With binary-encounter-Bethe (BEB) theory on G0W0 levels//ωB97X-D3(BJ), we obtain for gaseous AlFCl (name: chlorofluoroaluminium) (remark: this method missed its lab check) a σ_max (total electron-impact ionization) of 7.23 Å².
Calculations on gaseous GeF(dmamp) (name: (1-dimethylamino-2-methyl-2-propoxo)fluorogermanium) with binary-encounter-Bethe (BEB) theory on G0W0 levels//ωB97X-D3(BJ) (remark: this method missed its lab check) yield a σ_max (total electron-impact ionization) of 25.3 Å².
With binary-encounter-Bethe (BEB) theory on Hartree-Fock orbitals with an ωB97M-V threshold, we obtain for gaseous SeHI (name: hydridoiodoselenium) (remark: this method missed its lab check) a σ_max (total electron-impact ionization) of 9.93 Å².